DFT results

## 4H-SiC (space group P63mc), B on C's site next to interstitial H, on the quasi-cubic site of C, net spin 1 μB at charge -1 and 0 μB at charge -2
HISS results
remark: one charge is never the lowest (negative U); the pair isn't bound at some charges; from an extrapolated curve; such values missed their lab check
Franck–Condon relaxation energy in charge state -2 after a vertical transition from charge state -1: 1.96 eV

## diamond cubic Si (space group Fd-3m), Sn on Si's site next to interstitial C, net spin 0 μB at charge 0 and 1 μB at charge -1
DD-r²SCAN results
remark: such values missed their lab check
Franck–Condon relaxation energy in charge state 0 after a vertical transition from charge state -1: 0.10 eV
HR factor, q = 0, starting at the q = -1 geometry: 4.7
effective phonon frequency ħΩ for charge state 0 in the 0/-1 configuration coordinate diagram: 22 meV
Franck–Condon relaxation energy in charge state -1 after a vertical transition from charge state 0: 0.08 eV
HR factor, q = -1, starting at the q = 0 geometry: 4.2
effective phonon frequency ħΩ for charge state -1 in the 0/-1 configuration coordinate diagram: 20 meV

## alpha-Al2O3 (space group R-3c), Bi on Al's site, net spin 0 μB at charge 0 and 1 μB at charge -1
DD-r²SCAN results
remark: such values missed their lab check
Franck–Condon relaxation energy in charge state 0 after a vertical transition from charge state -1: 1.64 eV
HR factor, q = 0, starting at the q = -1 geometry: 47
effective phonon frequency ħΩ for charge state 0 in the 0/-1 configuration coordinate diagram: 29 meV
Franck–Condon relaxation energy in charge state -1 after a vertical transition from charge state 0: 1.73 eV
HR factor, q = -1, starting at the q = 0 geometry: 56
effective phonon frequency ħΩ for charge state -1 in the 0/-1 configuration coordinate diagram: 26 meV

## diamond (C), Hᵢ-As_C, net spin 1 μB at charge +1 and 0 μB at charge 0, in a metastable form at charge +1
DD-r²SCAN results
remark: the pair isn't bound at some charges; such values missed their lab check
Franck–Condon relaxation energy in charge state +1 after a vertical transition from charge state 0: 0.44 eV
HR factor, q = +1, starting at the q = 0 geometry: 7.6
effective phonon frequency ħΩ for charge state +1 in the +1/0 configuration coordinate diagram: 57 meV
Franck–Condon relaxation energy in charge state 0 after a vertical transition from charge state +1: 0.54 eV
HR factor, q = 0, starting at the q = +1 geometry: 7.1
effective phonon frequency ħΩ for charge state 0 in the +1/0 configuration coordinate diagram: 76 meV